Task: estimate the r²SCAN+rVV10 result for Sr₄Pt₃Cu (space group Pmm2).
Answer: net spin moment 0.00 Bohr magnetons per atom

Task: estimate the r²SCAN result for Fe2Co3Ge (space group P-3m1).
Answer: square root of the Fermi-surface average of v_F² 7.71 10⁵ m/s, a-axis plasma energy ħω_p 5.48 eV, ωp,b 5.48 eV and Drude plasma frequency for E ∥ c 4.79 eV

Task: estimate the r²SCAN+rVV10 result for KZr2Te4 (space group R-3m).
Answer: ρ_calc 5.62 g/cm³, decomposition energy (negative if stable) 18 meV per atom, cohesive energy Ec 4.40 eV per atom and Fermi-level density of states 0.44 per eV per atom

Task: estimate the r²SCAN result for Zr₁₅O₂₉(TeO₃) (space group P1).
Answer: formation enthalpy -3.56 eV per atom

Q: What does r²SCAN+rVV10 give for a neutral Se vacancy in CuMnInSe3 (space group Cm) (Se-rich)?
A: The E_f is 2.55 eV.

Q: What does r²SCAN give for Li4Ti11O24 (space group P1)?
A: The ρ_calc is 3.71 g/cm³, the decomposition energy (negative if stable) is 38 meV per atom and the cohesive energy Ec is 6.38 eV per atom.

Q: What does r²SCAN+rVV10 give for Hg2BeTe3 (space group Cc)?
A: The ρ_calc is 7.35 g/cm³, the decomposition energy (negative if stable) is 17 meV per atom and the cohesive energy Ec is 2.39 eV per atom.

Q: What does r²SCAN give for Ir4ZnB3 (space group Pmmm)?
A: The ρ_calc is 15.65 g/cm³, the decomposition energy (negative if stable) is 3 meV per atom, the cohesive energy Ec is 6.34 eV per atom and the Fermi-level density of states is 0.27 per eV per atom.

Task: estimate the r²SCAN result for GaRuO₄ (space group P2₁/c).
Answer: formation enthalpy -1.47 eV per atom

Q: What does RPBE give for the (011̄1) Cu₂Cd₂In surface (space group P3̄m1) (slab: large) (remark: relaxed again to a volume 9% larger than its try's)?
A: The adsorption energy of atomic chlorine at the GGA-RPBE level is -0.80 eV, the RPBE adsorption energy of OH is 0.23 eV and the ΔE(*Cl) − ΔE(*OH) (GGA-RPBE) is -1.021 eV.

Task: estimate the r²SCAN result for Ba₂Au₃Zn (space group Pmm2).
Answer: average volume per atom 28.2 Å³/atom

Q: What does r²SCAN give for the (110) Ag₂HgGeTe₄ surface (space group I4̄) (remark: on (110), next to Hg and Te)?
A: The Ea(H₂(g) dissociative adsorption, r2SCAN) is 0.976 eV and the energy of the H₂ dissociation transition state with the r2SCAN functional is 0.98 eV.